First-principles data

DFT-PBEsol gives SnZnY [#194] a density of 6.957 g/cm³, a mean distance to the nearest neighbour of 2.816 Å, a lattice constant a of 4.549 Å, a lattice constant c of 7.273 Å and a mean distance from the Y site to its 14 nearest neighbours of 3.257 Å. DFT-PBEsol gives ZnSr4O5 [#87] a density of 5.319 g/cm³, a mean distance to the nearest neighbour of 2.361 Å, a lattice constant a of 7.824 Å, a lattice constant c of 5.058 Å and a mean distance from the Zn site to its 6 nearest neighbours of 2.369 Å. r2SCAN+D3(BJ) gives CdSe [P63/mmc] (started as C2/m) a density of 5.862 g/cm³, a mean distance to the nearest neighbour of 2.647 Å, a lattice constant a of 4.585 Å, a lattice constant c of 5.954 Å and a shortest distance from Cd to another atom of 2.647 Å. Measurements on CdSe (cadmoselite, wurtzite type, P63mc) find a density of 5.66 g/cm³ (X-ray density). DFT-r2SCAN predicts that Sb4Ta2O11 [#2] has a density of 6.822 g/cm³, a mean distance to the nearest neighbour of 1.980 Å, a lattice constant a of 6.662 Å, a lattice constant b of 7.554 Å, a lattice constant c of 10.09 Å and a mean distance from the Sb site to its first shell of neighbours of 2.347 Å. HSE06+D3 gives Y2H2BrI3 [#187] (P3m1 order with 15% unlike pairs) a density of 5.124 g/cm³, a mean distance to the nearest neighbour of 2.667 Å, a lattice constant a of 3.937 Å and a lattice constant c of 30.93 Å. DFT-r2SCAN predicts that FeAu2In2 [P-3m1] has a density of 11.15 g/cm³, a mean distance to the nearest neighbour of 2.774 Å, a lattice constant a of 4.519 Å, a lattice constant c of 5.724 Å and a mean distance from the Fe site to its 6 nearest neighbours of 2.790 Å. DFT-r2SCAN gives Ti2C [#164] a density of 4.491 g/cm³, a mean distance to the nearest neighbour of 2.113 Å, a lattice constant a of 3.059 Å, a lattice constant c of 4.915 Å and a mean distance from the Ti site to its 3 nearest neighbours of 2.113 Å. DFT-PBEsol gives Mg2PdK2Cl8 [#12] a density of 2.722 g/cm³, a mean distance to the nearest neighbour of 2.438 Å, a lattice constant a of 11.42 Å, a lattice constant b of 6.548 Å, a lattice constant c of 8.778 Å and a β of the conventional cell of 106.2 °. DFT-PBEsol gives TiAg2Se3 [#36] a density of 5.896 g/cm³, a mean distance to the nearest neighbour of 2.428 Å, a lattice constant a of 11.55 Å, a lattice constant b of 7.018 Å, a lattice constant c of 6.955 Å and a mean distance from the Ti site to its 4 nearest neighbours of 2.403 Å. DFT-r2SCAN predicts that CaNi2Ga [P63/mmc] has a density of 5.313 g/cm³, a mean distance to the nearest neighbour of 2.484 Å, a lattice constant a of 4.095 Å and a mean distance from the Ca site to its 14 nearest neighbours of 3.213 Å. DFT-r2SCAN gives Pd2YP2 [#129] a density of 7.101 g/cm³, a mean distance to the nearest neighbour of 2.533 Å, a lattice constant a of 4.260 Å, a lattice constant c of 9.374 Å and a mean distance from the Pd site to its first shell of neighbours of 2.422 Å. DFT-r2SCAN predicts that MgZrRuRh [P-43m] has a density of 8.220 g/cm³, a mean distance to the nearest neighbour of 2.743 Å and a lattice constant a of 6.368 Å. DFT-r2SCAN gives Ga2Cu3 [#164] a density of 7.840 g/cm³, a mean distance to the nearest neighbour of 2.454 Å, a lattice constant a of 4.052 Å, a lattice constant c of 4.918 Å and a mean distance from the Cu site to its first shell of neighbours of 2.569 Å. DFT-r2SCAN gives Sn3In5AuPd3 [#8] a density of 8.881 g/cm³, a mean distance to the nearest neighbour of 2.784 Å, a lattice constant a of 9.154 Å, a lattice constant b of 9.171 Å, a lattice constant c of 7.897 Å and a β of the conventional cell of 125.3 °. DFT-r2SCAN predicts that AlIn2N2Sb [#156] has a density of 5.880 g/cm³, a mean distance to the nearest neighbour of 2.145 Å, a lattice constant a of 3.487 Å, a lattice constant c of 21.80 Å and a mean distance from the Sb site to its 4 nearest neighbours of 2.998 Å. DFT-HSE06 gives Cu2CdSiTe4 [Aem2] a density of 5.693 g/cm³, a mean distance to the nearest neighbour of 2.586 Å, a lattice constant a of 8.658 Å, a lattice constant b of 8.620 Å and a lattice constant c of 12.16 Å. Measurements on Cu2CdSiTe4 (tetragonal, I-42m) find a density of 5.8811 g/cm³ (calculated from X-ray cell).